First-principles data

Ga2SiS (I-42d, #122) ([100] axis strained uniaxially by +2%) was studied in PBEsol, where its lowest zone-center optical phonon frequency (negative if imaginary) equals 77.82 1/cm.

Within PBEsol, CdZn3Se3Te (R3m) is found to have a lowest zone-center optical phonon frequency (negative if imaginary) of 49.14 1/cm.

FrRbAg2Te2 (P-3m1, #164) was studied in PBEsol, where its lowest zone-center optical phonon frequency (negative if imaginary) equals 34.80 1/cm.

Within GFN1-xTB (tight binding), CGe8Si3 (P3m1) is found to have a lowest zone-center optical phonon frequency (negative if imaginary) of -133.3 1/cm.

Within PBEsol, Ga2AlPSb2 (Imm2) is found to have a lowest zone-center optical phonon frequency (negative if imaginary) of 55.63 1/cm.

Cu4ZnAl (C2/m, #12) ((100) in-plane biaxial strain of +1.5%, no out-of-plane cell relaxation) was studied in PBEsol, where its lowest zone-center optical phonon frequency (negative if imaginary) equals 115.6 1/cm.

Within PBEsol, CdMg5S5Se (P3m1) is found to have a lowest zone-center optical phonon frequency (negative if imaginary) of 33.11 1/cm, a mean clamped-ion dielectric constant of 4.550, a polarization-averaged long-wavelength refractive index of 2.133 and a linear birefringence (e-ray index minus o-ray index) of -0.006.

Within PBEsol, FrLi3S2 (P-3m1, #164) is found to have a lowest zone-center optical phonon frequency (negative if imaginary) of -68.67 1/cm, a mean clamped-ion dielectric constant of 3.080, a polarization-averaged long-wavelength refractive index of 1.755 and a linear birefringence (e-ray index minus o-ray index) of -0.065.

Within HSE06, ZnSe (R3m) (+2% biaxial strain in the (0001) plane) is found to have a lowest zone-center optical phonon frequency (negative if imaginary) of 45.16 1/cm.

Rb3K3OSe2 (Fmm2, #42) (fixed Rb3K3OTe2 cell) was studied in r²SCAN, where its lowest zone-center optical phonon frequency (negative if imaginary) equals -46.21 1/cm, its mean clamped-ion dielectric constant equals 3.664 and its polarization-averaged long-wavelength refractive index equals 1.914.

RbSnH2 (C2, #5) was studied in HSE06, where its lowest zone-center optical phonon frequency (negative if imaginary) equals 42.05 1/cm.

Within PBEsol, TiNbAu (P4/nmm, #129) (uniaxial ε_[100] = +2.4%, ε⊥ = 0) is found to have a lowest zone-center optical phonon frequency (negative if imaginary) of 80.06 1/cm.